Calculated properties

Ag2 Pd1 Sn4 in R-3m; BEEF-vdW; ΔE_f: -0.07 eV/atom
Ge1 Si1 Ta1 in C2/c; DFT-r2SCAN; near-Fermi-level density of states (DOS, window half-width ≈ 0.2 eV): 0.264 states/eV per atom; direction-averaged Drude plasma frequency: 3.879 eV; direction-averaged ρλ: 20.83 10⁻¹⁶ Ω m²
Cu1 Pd1 in P-6m2; AM05; near-Fermi-level density of states (DOS, window half-width ≈ 0.2 eV): 0.483 states/eV per atom; average Fermi velocity: 6.412 10⁵ m/s
Al2 Fe1 in Fmmm; PBEsol+DMFT; largest long-lived d-shell local moment in the paramagnetic state: 0.611 μB; maximum short-time (τ = 0) d-shell moment: 1.732 μB; QP mass enhancement: 1.911
Ga1 In3 Se2 Y4 in Pm; PET-OMat-S (machine-learned potential); V/N: 25.4 A^3/atom
Cd1 Pb3 S1 Se3 in Cm; DFT-PBEsol (remark: without LO-TO splitting); top zone-centre optical mode: 196 cm⁻¹
ordered Ga0.75Al0.25P in P-4m2, (001)-plane biaxial strain: +0.75%; LAK; V/N: 21.1 A^3/atom
Be3 Mg2 S2 Se3 in R3m; BEEF-vdW; electron effective mass m*: 0.41 m0
K3 Nb1 S4 in I-43m, at the lattice parameters of Tl3NbS4; WC; computed direct band gap: 2.164 eV
Ag1 Br2 Cs3 in I4/mmm; DFT-PBEsol; electron effective mass m*: 0.41 m0
Bi2 Ca1 O6 Zr1 in R3; DFT (LDA); ⟨ε_∞⟩: 5.504; directionally averaged long-wavelength refractive index: 2.346; birefringence n_∥ − n_⊥ relative to the optic axis: -0.081; wavenumber of the lowest-lying optical phonon at the Brillouin zone centre (negative if imaginary): 86.58 cm⁻¹
C1 Ti3 Zn1 in Pm-3m; SG4; polycrystalline Poisson's ratio ν (Hill average): 0.209; longitudinal sound velocity v_l (polycrystalline): 7.766 km/s; aggregate shear-wave velocity V_S: 4.712 km/s; elastic Debye temperature θ_D: 642.7 K